DFT results

r2SCAN+rVV10 run on α-cristobalite SiO2(101) slab with single (Q3) silanols at a coverage of 4.9 nm⁻², C atom (in a molecule with no bond to the surface; bonded to 4 C) of intact adsorbed dicobalt hexacarbonyl tert-butylacetylene, surface coverage 0.61 nm⁻² finished: d_min(C–C) = 1.50 Å, C-C bond length (max) = 1.54 Å, vertical distance above the highest heavy atom of the adsorbate-free surface = 3.2 Å